* amorphous InGaZnO4 (cooled at 3 K/ps), Ga atom (bonded to 4 O; 3.95 Å from the defect) at an O vacancy holding two H (charge +2; as one H on metal and a hydroxyl; the missing O was bonded to 2 In and 1 Ga; nearest metals Ga at 1.9 Å, In at 2.0 Å, In at 2.3 Å, Ga at 3.3 Å and Zn at 3.6 Å): r²SCAN (remark: such values missed their lab check; a learned potential made the glass) ⁷¹Ga quadrupolar coupling constant C_Q -13.5 MHz, electric-field-gradient (EFG) asymmetry η 0.42